DFT results

With v2-sregTM, we obtain for Ca3FeRuO8 (R3m) a net magnetization of 0.43 μB per atom.

Calculations on Ni2Cu3Pt3Al2 (Pm) (at the lattice parameters of Ni2Cu3Ag3Al2) with r²SCAN yield a net magnetization of 0.19 μB per atom.